r2SCAN predicts that MnInGaS4 (P3m1) has an E(trial's own order) − E(lowest order found, collinear or not) of 13.1 meV per magnetic atom, a noncollinear stabilization energy with the crystal structure held fixed of 12.6 meV per magnetic atom, an angle between the closest noncollinear magnetic moments of 120 °, a noncollinear (NCL) energy gain ΔE vs. the lowest collinear (CL) state of 13.1 meV per magnetic atom, a noncoplanar stabilization energy relative to the most stable coplanar or collinear spin configuration of 0.0 meV per magnetic atom and a stabilization energy of the lowest collinear or noncollinear state relative to the ferromagnet of 128 meV per magnetic atom. r2SCAN predicts that TlMnRhSe3 (Cmcm) has an E(trial's own order) − E(lowest order found, collinear or not) of 0.0 meV per magnetic atom, a noncollinear stabilization energy with the crystal structure held fixed of 0.0 meV per magnetic atom, a noncollinear (NCL) energy gain ΔE vs. the lowest collinear (CL) state of 0.0 meV per magnetic atom, a noncoplanar stabilization energy relative to the most stable coplanar or collinear spin configuration of 0.0 meV per magnetic atom, a stabilization energy of the lowest collinear or noncollinear state relative to the ferromagnet of 99 meV per magnetic atom and a μ₀M (noncollinearity allowed) of 0.00 T. r2SCAN+U predicts that Na2MnScO3F (R3m) has an E(trial's own order) − E(lowest order found, collinear or not) of 15.1 meV per magnetic atom, a noncollinear stabilization energy with the crystal structure held fixed of 19.6 meV per magnetic atom, an angle between the closest noncollinear magnetic moments of 120 °, a noncollinear (NCL) energy gain ΔE vs. the lowest collinear (CL) state of 15.1 meV per magnetic atom, a noncoplanar stabilization energy relative to the most stable coplanar or collinear spin configuration of 0.0 meV per magnetic atom and a stabilization energy of the lowest collinear or noncollinear state relative to the ferromagnet of 167 meV per magnetic atom. r2SCAN gives Sr2CrOsO6 (R-3) an E(trial's own order) − E(lowest order found, collinear or not) of 0.0 meV per magnetic atom, a noncollinear stabilization energy with the crystal structure held fixed of 0.0 meV per magnetic atom, a noncollinear (NCL) energy gain ΔE vs. the lowest collinear (CL) state of 0.0 meV per magnetic atom, a noncoplanar stabilization energy relative to the most stable coplanar or collinear spin configuration of 0.0 meV per magnetic atom, a stabilization energy of the lowest collinear or noncollinear state relative to the ferromagnet of 270 meV per magnetic atom and a μ₀M (noncollinearity allowed) of 0.00 T. r2SCAN+U predicts that rutile-type manganous fluoride has an E(trial's own order) − E(lowest order found, collinear or not) of 0.0 meV per magnetic atom, a noncollinear stabilization energy with the crystal structure held fixed of 0.0 meV per magnetic atom, a noncollinear (NCL) energy gain ΔE vs. the lowest collinear (CL) state of 0.0 meV per magnetic atom, a noncoplanar stabilization energy relative to the most stable coplanar or collinear spin configuration of 0.0 meV per magnetic atom, a stabilization energy of the lowest collinear or noncollinear state relative to the ferromagnet of 18 meV per magnetic atom and a μ₀M (noncollinearity allowed) of 0.00 T. r2SCAN+U predicts that wurtzite manganous oxide (P63mc, No. 186) has an E(trial's own order) − E(lowest order found, collinear or not) of 0.0 meV per magnetic atom, a noncollinear stabilization energy with the crystal structure held fixed of 0.5 meV per magnetic atom, a noncollinear (NCL) energy gain ΔE vs. the lowest collinear (CL) state of 0.0 meV per magnetic atom, a noncoplanar stabilization energy relative to the most stable coplanar or collinear spin configuration of 0.0 meV per magnetic atom, a stabilization energy of the lowest collinear or noncollinear state relative to the ferromagnet of 139 meV per magnetic atom and a μ₀M (noncollinearity allowed) of 0.00 T.